When NbV<sub>2</sub>S<sub>6</sub> (Cm) is calculated with PET-OMat-S (machine-learned potential) (remark: doubtful: it includes the strain energy of another functional's geometry), the energy of mixing ΔE<sub>mix</sub> (reference states: NbS<sub>2</sub> and VS<sub>2</sub>, both in space group R3m) is 16.57 meV per atom.